Simulation summary

orthorhombic Ca2NbO3N (Cmc21, No. 36), at 300 K by r2SCAN => cutoff frequency for 50% of the phonon heat transport in 100 nm grains 92 1/cm, cutoff frequency for 90% of the phonon heat transport in 100 nm grains 280 1/cm
triclinic Ba6Mg11F34 (P-1, No. 2), at 600 K by r2SCAN => cutoff frequency for 50% of the phonon heat transport in 100 nm grains 42 1/cm, cutoff frequency for 90% of the phonon heat transport in 100 nm grains 275 1/cm